We ran DFT-r2SCAN on an O atom (bonded to 1 In and 2 Ga; 2.79 Å from the defect) at interstitial H (charge -1; as H on metal; nearest metals Ga at 1.5 Å, Ga at 2.6 Å, Ga at 2.9 Å, In at 2.9 Å and Ga at 3.0 Å) in amorphous In-Ga-O with In:Ga = 1:1 (remark: not checked against measurements; a learned potential made the glass; usually not the lowest form at this charge; includes a lasting rearrangement of the glass; without the cell's charged background, about 0.2 eV higher per unit of positive charge; with the core hole its sign may differ) and found that its initial-state chemical shift of the O 1s binding energy from its mean in the defect-free film is -0.11 eV and its initial-state O 1s core-level binding energy shift relative to the same atom in the defect-free structure is 0.25 eV.
We ran harmonic transition-state theory on rev-vdW-DF2 on the reaction Sc(Me-amd)3* → Sc(CH3NC(CH3)NCH2)(Me-amd)2* + H* on Al/Sc-terminated Al3Sc(111) precovered with 10.3 Sc per nm² (2.03 nm² cell, Me-amd: N,N'-dimethylacetamidinate) (remark: this method missed its lab check on clean surfaces' barriers; the surface itself rearranges; the barrier may be too high, as the path starts above the reactants' lowest state; may be too fast, as any rise to the separated fragments isn't counted) and found that its log10 of the forward rate constant in s⁻¹ at 200 °C is 7.5, its log10 of the forward rate constant in s⁻¹ at 300 °C is 8.4 and its log10 of the forward rate constant in s⁻¹ at 400 °C is 9.0.
When the reaction OH* + HCOOH → O2CH* + H2O (surface group's replacement) on hydroxylated m-HfO2(-111) with 2.3 terminal and 2.3 bridging OH per nm² (1.31 nm² cell) is calculated with RPBE//r2SCAN+rVV10 (remark: not checked against measurements), the final-state energy with the by-product desorbed, referenced to the isolated reactants is -0.37 eV, the energy of reaction ΔEr at the most favourable site studied (reactants and products both separated) is -0.61 eV, the ΔE (separated reactants → adsorbed products, before desorption) is -0.92 eV and the ΔE_des (gaseous product) is 0.55 eV.
We ran r2SCAN on HSE06 geometries on the (Fe_Ga–In_Ga) defect complex in wurtzite gallium(III) nitride (charge +1, spin 2, about Cs symmetry, nucleus: N with 1 Fe at 1.94 Å and 3 Ga at 1.98 to 1.99 Å, 1.94 Å from the atom with the most spin) (remark: in a test radical the isotropic part was over 25% off the all-electron value) and found that its a_iso(¹⁴N) is 6.25 MHz and its ¹⁴N dipolar HFCC A_dip (A∥ = A_iso + 2A_dip) is -1.11 MHz.
We ran DFT-r2SCAN on the (H_i–H_i) defect complex in zinc-blende ZnSe (charge 0, D2d symmetry, local vibrational mode: the 3rd highest of 3, mainly a rattling of the whole H2 molecule) and found that its mode kinetic energy fraction on one of the two defect H atoms is 0.49, its fraction of the mode's kinetic energy on the other of the two defect H atoms is 0.49 and its tilt of the oscillation direction away from ⟨100⟩ for the other H atom of the defect complex is 2 deg.
When the Mg_Si defect in 3C-silicon carbide (net spin 1 μB at charge -1 and 0 μB at charge -2) is calculated with DFT-HSE06, the (-/2-) charge transition level above the VBM is 1.26 eV and the (-/2-) charge transition level below the CBM is 0.97 eV.
When the reaction SiCl2CH3* → SiClCH3* + Cl* on Ni/Si-terminated NiSi(010) (axes b < a < c) is calculated with rev-vdW-DF2 (remark: this method missed its lab check), the Ea from the adsorbed reactant is 0.34 eV.
When an ordered monolayer of the amine C8H19N (R-NH2 → RNH2*, R = octyl) on Nb(110) (clean surface) (4.34 molecules per nm², 1 per cell) is calculated with rev-vdW-DF2, the N_gauche in the tails is 0 per cell, the average number of bonds to the surface is 1 per molecule and the N(molecule)–Nb(surface) bond length is 2.37 Å.
When the reaction Al(CH3COO)2* + F* → Al vacancy + AlF(CH3COO)2(g) at a top Al atom (originally bonded to 3 F and 3 O) on fluorinated α-Al2O3 (0001) surface with an F coverage of 10.2 nm⁻² (in a rebuilt form of the surface, 1.37 nm² cell) is calculated with RPBE//r2SCAN+rVV10 (remark: not checked against measurements; the surface has many rebuilt forms, and lower ones may exist), the E_des(etch product) is 3.46 eV.
When the Si-Cl pair (Si on Ru's site and Cl off-centre on a vacant Ru site) in Ru (P63/mmc) (96-site supercell, 3.16 Å apart, on lattice sites 2.65 Å apart, sharing no host neighbours, Cl beside 3 Ru) is calculated with RPBE on rescaled r2SCAN geometries (remark: the same calculation in r2SCAN missed its lab check on indium's pairs in Cu and Ag; may include binding to the vacancy beside Cl; the interaction reaches far, so further shells and periodic images may matter), the Eb (positive if bound) is 0.292 eV.
We ran ωB97X-D3(BJ) on the WBr5 + GeH4 → WHBr4 + GeH3Br ligand-exchange transition state in the gas phase (doublet path) and found that its absolute value of the imaginary frequency is 172 1/cm, its length of the extra tungsten-germanium bond connecting the two reaction partners is 3.24 Å, its Mayer bond order (MBO) of the additional W–Ge bond linking the reactants is 0.16, its total Hirshfeld charge of the reactant 1 fragment is -0.12 e and its sum of atomic spin populations over the first reactant is 1.00.
When Ag on Pd's site in free-standing monolayer PdS2 (pentagonal) is calculated with DFT-HSE06 (remark: such values missed their lab check), the (+/0) charge transition level above the VBM is 0.19 eV, the (+/0) charge transition level below the CBM is 2.00 eV, the position of the +1/0 defect transition level relative to E_vac is -6.01 eV, the (0/-) charge transition level above the VBM is 1.75 eV, the (0/-) charge transition level below the CBM is 0.43 eV and the position of the 0/-1 defect transition level relative to E_vac is -4.45 eV.
When the Pb_Zn defect in sphalerite (zinc sulphide) (in its lowest form at each charge) is calculated with DD-r2SCAN (remark: not checked against measurements), the isotropic elastic dipole in charge state +2 with the Fermi level at the VBM (positive for lattice expansion) is 11.1 eV.
We ran r2SCAN+rVV10 on a surface Ta atom (bonded to 3 N, and to O of the adsorbate; level with the adsorbate-free surface's top heavy atom; one of 6 alike) beside reacted RuO4 (split into Ru (on Ta) and 4 × O (on Ta)) on bare θ-TaN(0001), ending in Ta (coverage 1.12 per nm²) (remark: the surface is metastable, as it has a lower form; other products may be lower) and found that its minimum Ta–N bond length is 2.21 Å, its length of the longest tantalum–nitrogen bond is 2.26 Å and its r(Ta_surf–O_ads) is 2.03 Å.
We ran ωB97X-D3(BJ) on the gas-phase oxidative addition Rh(hfac)(CO)2 + H2 → RhH2(hfac)(CO)2 (hfac: hexafluoroacetylacetonate) and found that its Mayer index of the scissile H–H bond after cleavage, in the product is 0.00, its product Rh-H bond length (bond formed by the reaction) is 1.54 Å and its Mayer bond index for the Rh-H bond formed in the product is 0.90.
When Si3H8 adsorbed on Si-terminated Mo3Si(110) precovered with 17.0 O per nm² (1.35 nm² cell) is calculated with rev-vdW-DF2 (remark: the surface itself rearranges; the layer rearranges into a lower form than its reference; an adsorbed state may be short-lived; it may split as it lands; the layer has a lower arrangement that the search missed; the search may have missed a lower arrangement of the layer; may include a further rebuilding of the surface), the net Bader charge of the adsorbate is 0.12 e, the ΔWF on adsorption is -0.59 eV and the maximum harmonic vibrational wavenumber of the adsorbate is 2191 1/cm.
We ran r2SCAN on r2SCAN+rVV10 geometries on an N atom (bonded to 2 C and Hf; N-C 1.45 Å, N-Hf 2.08 Å) of intact adsorbed Hf(NEtMe)4 on amorphous InGaZnO4 surface at a coverage of 6.9 OH per nm² (coverage 0.43 per nm²) (remark: one small patch, and a learned potential made the glass; the surface is metastable, as it has a lower form; at best metastable, as a reacted form is lower) and found that its Bader charge on N in the ground state is -1.28 e, its Bader charge on N in the core-hole state, including the charge of the hole is -1.20 e and its increase in the adsorbate's Bader electron population with the core hole (an overestimate of the charge transfer) is 0.13.
We ran ωB97M-V//ωB97X-D3(BJ) on the homogeneous gas reaction in which AlF3 and SiCl(CH3)3 swap ligands to yield AlClF2 and SiF(CH3)3 and found that its Eckart transmission coefficient for the highest-energy transition state at 100 °C is 1, its Eckart transmission coefficient for the highest-energy transition state at 200 °C is 1, its Eckart transmission coefficient for the highest-energy transition state at 300 °C is 1 and its Eckart transmission coefficient for the highest-energy transition state at 400 °C is 1.
We ran r2SCAN+rVV10 on the reaction O-Ge(OEt)3* + NH3 → O-Ge(NH2)(OEt)2* + EtOH (co-reactant's ligand exchange; following O-H* + Ge(OEt)4 → O-Ge(OEt)3* + EtOH; the grafted Ge is bonded to one O of the surface) on α-cristobalite SiO2(101) slab with 4.9 single Si–OH groups per square nanometer of surface (1.63 nm² cell) and found that its vacuum-referenced highest occupied level of the unreacted slab is -7.24 eV, its energy of the slab's lowest unoccupied state relative to the vacuum level before reaction is -1.27 eV, its highest occupied level of the slab relative to the vacuum level after the reaction and removal of any gaseous product is -6.92 eV and its vacuum-referenced LUMO level of the slab after the step and desorption of any gaseous product is -1.32 eV.
We ran r2SCAN+rVV10 on r2SCAN geometries on an added Rh atom in a-GeO2 (Fermi level at mid-gap) (remark: not checked against measurements; a learned potential made the glass) and found that its q of the most stable charge state is 1 e.
We ran DFT-r2SCAN on the (N_O–N_O) defect complex in cubic yttria (in its lowest form at each charge) (remark: the supercell may bias an open shell's anisotropy; not checked against measurements) and found that its min. slope of formation energy vs. (001) biaxial tensile strain across orientational variants of the defect, q = +3, EF = VBM is -163 meV/%, its maximum dE_f/dε over defect orientations for biaxial tensile strain in the (001) plane, q = +3, EF at the VBM is -39 meV/%, its strain derivative of the defect formation energy for uniaxial stress along [110] (tensile strain positive), charge state +3, EF at the VBM, minimum over defect orientations is -73 meV/% and its maximum strain derivative of the defect formation energy over orientations, uniaxial tension along [110], charge state +3, Fermi level at the VBM is 20 meV/%.
When a C atom (in C9H24HfN3; bonded to 2 H, N and C; one of 3 alike) of the adsorbed product of the step O-H* + Hf(NEtMe)4 → O-Hf(NEtMe)3* + HNEtMe on hydroxylated wurtzite ZnO(10-10) with 3.0 on-top OH, 3.0 μ-OH and 3.0 H2O per square nanometre (coverage 0.75 per nm²) is calculated with PBEsol ΔSCF on r2SCAN+rVV10 geometries (remark: its lab check passed, but had no case like this; the product may have lower forms), the BE(C 1s) relative to E_vac of the surface prior to adsorption (single-line experimental calibration) is 290.04 eV.
We ran DFT-HSE06 on the (F_O–Y_Zr) defect complex in monoclinic zirconium dioxide (P21/c) (charge +1, spin 1/2, on the O site with 3 Zr at a mean 2.09 Å, about C1 symmetry, nucleus: O with 3 Zr at 2.05 to 2.18 Å, 2.82 Å from the atom with the most spin) and found that its a_iso(¹⁷O) is -7.40 MHz, its axial component of the ¹⁷O hyperfine tensor, (A∥ − A_iso)/2 is -7.53 MHz, its ¹⁷O quadrupole coupling constant is -1.15 MHz, its ηQ is 0.78, its net unpaired spin inside the atomic Voronoi polyhedron is 0.043 electrons and its PAW-sphere s spin population of the atom is 0.001 electrons.
When the reaction SiHCl3(g) → SiCl3* + H* (dissociative adsorption; SiCl3 goes to the Sn atom and H to the Ge atom) at neighbouring atoms of two dimers in one row (bare Ge and bare Sn) on clean Ge(001)-2×1 (2.56 nm² cell) is calculated with RPBE//r2SCAN+rVV10 (remark: r2SCAN+rVV10 missed its lab check on barriers), the Ea from the adsorbed state is 0.70 eV, the energy of the transition state above the separated reactants is 0.97 eV, the reverse barrier is 1.19 eV and the overall activation energy, largest rise from any state to a later one is 0.97 eV.
When a single tungsten adatom on tungsten (110) with molybdenum on a quarter of the top-layer lattice sites is calculated with r2SCAN+rVV10 (remark: the added element's arrangement is assumed), the minimum adatom–Mo distance at the TS of the lowest-barrier hop is 2.35 Å, the saddle-point height over the outermost atom of the clean surface, lowest-energy hopping path is 1.83 Å, the QTAIM (Bader) charge at the saddle point of the lowest-barrier hop is -0.15 e and the magnitude of the Hirshfeld atomic spin population N↑ − N↓ of the adatom at the easiest hop's saddle point is 0.00 Bohr magnetons.
We ran RPBE//r2SCAN+rVV10 on a neutral Pb atom on Si's site in clean Si(001)-(2×1) with a top layer of P (2.36 nm² cell) (remark: r2SCAN+rVV10 missed its lab check) and found that its ΔE(9→2), negative when favorable is -0.78 eV, its E_seg(9→3), inter-row site, negative = favourable is -0.60 eV, its segregation energy from layer 9 to layer 4 (between dimer rows), negative if favorable is -0.42 eV, its ΔE(9→4) under a dimer row, negative when favorable is 0.32 eV and its ΔE_seg (L9 → L6), <0 favourable is -0.02 eV.
We ran ωB97M-V/SMD//B3LYP-D4 with 12 explicit outer waters on the aqueous equilibrium [Hg(C2H5NO2)(OH)(H2O)]⁺ + C2H4NO2⁻ ⇌ [Hg(C2H4NO2)2] + 2 H2O (ligand, in any protonation state: glycinate) (remark: this method missed its lab check; the method's mean absolute error on like measurements is 2.5 log units) and found that its log10 of the complex formation constant at 25 °C is 9.5 and its ΔrG° at 25 °C is -54.3 kJ/mol.
We ran HSE06+D3(BJ) on an O vacancy near the interface of an amorphous Al2O3 layer on a WSe2 monolayer (2.5 Å into the amorphous Al2O3 from interface 2, at a site bonded to 3 Al, Fermi level at the VBM of monolayer WSe2, against O2 molecules) (remark: one site in one model; not converged with the cell's size; a lower structure may be missing; not checked against measurements) and found that its defect formation energy E_f for q = +2 is 5.28 eV.
We ran DFT-r2SCAN on an O atom (bonded to 2 In and 1 Ga; 3.85 Å from the defect) at an O vacancy (charge +2; the missing O was bonded to 2 Ga and 1 Zn; nearest metals Zn at 2.0 Å, Ga at 2.4 Å, Ga at 3.0 Å, Zn at 3.5 Å and In at 3.6 Å) in amorphous In-Ga-Zn-O (In:Ga:Zn = 1:4:1) (remark: such values missed their lab check; a learned potential made the glass) and found that its ¹⁷O quadrupole coupling C_Q (eQV_zz/h) is 5.62 MHz and its asymmetry parameter η of the electric field gradient tensor is 0.64.
When the etch step *RuBr + *Br → RuBr2(g) (the Ru is an adatom, and takes Br from the terrace) on RuAl(110) with 1.0 Br per nm² on its terrace (1.00 nm² cell) is calculated with RPBE//r2SCAN+rVV10 (remark: not checked against measurements; a higher saddle may lie on the way; its electronic state is in doubt; r2SCAN+rVV10's magnetism here may be an artefact), the activation energy is 0.66 eV and the reverse reaction barrier with the products still adsorbed is 0.36 eV.
We ran RPBE//rev-vdW-DF2 on Si2H6 adsorbed on (112)-oriented, Si-terminated tetragonal WSi2 after prior adsorption of 12.9 O atoms/nm² (1.24 nm² cell) (remark: the same calculation in rev-vdW-DF2 missed its lab check on clean surfaces; the surface itself rearranges; may include a further rebuilding of the surface; it binds differently on the clean surface) and found that its change in adsorption energy relative to the clean surface (positive = weaker binding) is 0.05 eV.
We ran DFT-r2SCAN on heavily titanium-doped GaN (P63mc, 6.25% of the gallium replaced, 2.7×10²¹ dopant atoms/cm³) (periodic array of neutral dopants, at the undoped r2SCAN lattice, site symmetry m) (remark: not checked against measurements; another form is close in energy, and other methods may prefer it; dopant states pin the Fermi level, so the carrier count is an estimate) and found that its Δ(EF − E_CBM) on switching on spin-orbit coupling for the pristine host in the rigid-band approximation (RBA) at the same n-type carrier density is 0.000 eV.